Calculations on one HF molecule in GeS$_{2}$ with an amorphous structure (static, min.-energy site, 1 cell, d(center–nearest atom) = 3.19 Å in pristine glass, min. contact d(H···S) = 2.21 Å) with r²SCAN+rVV10 (remark: a learned potential made the glass) yield a highest harmonic vibrational wavenumber of the guest in the rigid glass of 3540 cm^-1, a 2nd largest harmonic wavenumber of the guest species with the host immobilized of 600 cm^-1, a 3rd largest harmonic wavenumber of the guest species with the host immobilized of 480 cm^-1, a 4th highest harmonic vibrational wavenumber of the guest in the rigid glass of 130 cm^-1, a 5th highest harmonic vibrational wavenumber of the guest in the rigid glass of 80 cm^-1 and a 6th highest harmonic vibrational wavenumber of the guest in the rigid glass of 50 cm^-1.